Ag3VF7 in Cm, on the lattice of Ag3MnF7 by DFT (r2SCAN) → largest single-site spin moment (m_max) 0.868 μ_B
LiLu2FeO6 in R-3, spins up-up-down by hybrid DFT (HSE06) → largest single-site spin moment (m_max) 2.650 μ_B, energy relative to the FM-initialized state -4.498 meV per Fe atom
NiCO₅ in P1, ferromagnetic alignment by PBE0 → largest single-site spin moment (m_max) 1.619 μ_B
Na₂MnF₆ in P3̄1m, magnetic moments reversed on every other (112̄0) plane by hybrid DFT (HSE06) → largest single-site spin moment (m_max) 2.662 μ_B, energy relative to the FM-initialized state -0.02 meV per Mn atom
RbNaIrF₆ in P312 by DFT (LDA) → largest single-site spin moment (m_max) 0.656 μ_B
RbCeS₂ in R3̄m by DFT (PBEsol) → largest single-site spin moment (m_max) 0.914 μ_B
Fe in Fm3̄m, +1.5% uniaxial deformation along [111] by DFT (LDA) (remark: doubtful) → largest single-site spin moment (m_max) 0.000 μ_B; vs experiment: unstrained Fe (γ (fcc)): ordered moment 0.7 μB (for Fe, precipitates in fcc copper, 1.5-4.6 K, neutron diffraction)
FeTlO3 in R-3, +1.5% shear strain between [1-100] and [11-20] by hybrid DFT (HSE06) → largest single-site spin moment (m_max) 2.871 μ_B
Y₃TiCo₈ in R3m, P = 2.5 GPa by DFT (PBEsol) → largest single-site spin moment (m_max) 0.000 μ_B
MgMnSe₂ in P4̄m2, P = 1.5 GPa by DFT (PBEsol) → largest single-site spin moment (m_max) 4.260 μ_B, magnetocrystalline anisotropy per atom (positive favours an easy axis over an easy plane) 0.028 meV atom⁻¹, MAE per unit volume (positive for easy-axis anisotropy) 0.183 MJ/m³, element-resolved orbital moment for the most magnetic element 0.013 μ_B
BaCu3O4 in Cmmm, -2.25% uniaxial strain along [100] by hybrid DFT (HSE06) (remark: doubtful) → largest single-site spin moment (m_max) 0.644 μ_B
V₂Pt₃S₆Se₄ in P3m1, using the Nb₂Pt₃S₆Se₄ cell parameters by HSE06+D3(BJ) → largest single-site spin moment (m_max) 1.372 μ_B
Rh₂CoAl₃ in P4/mmm by LDA (VWN) (remark: doubtful: the smearing may have much effect on the result) → largest single-site spin moment (m_max) 0.000 μ_B
H6VO3F3 in R3m, at 3 GPa by v2-sregTM → largest single-site spin moment (m_max) 1.822 μ_B
NpCuSe₂ in P2₁/c by OFR2 → largest single-site spin moment (m_max) 3.832 μ_B
TaFe in Pm3̄m, ferromagnetic alignment by hybrid DFT (HSE06) → largest single-site spin moment (m_max) 1.991 μ_B